DFT results

formula; system; functional; remark; calculated ΔE_g (undoped host, same hole density, jellium background) [eV]; Drude effective mass of the pure host with as many valence-band holes on a homogeneous negative background [mₑ]; unscreened plasma frequency ħω_p (undoped host, same hole density, compensating jellium) [eV]
Si3Ge (P-4m2) with B on 1.04% of the Si sites (3.8×10²⁰ cm⁻³); ordered alloy, periodic array of neutral dopants, site beside 4 Si, at the undoped r2SCAN lattice, site symmetry -42m, no spin-orbit coupling; TASK on r2SCAN geometries; "the same calculation in HSE06 missed its lab check; another form is close in energy, and other methods may prefer it"; 0.008; 0.295; 1.33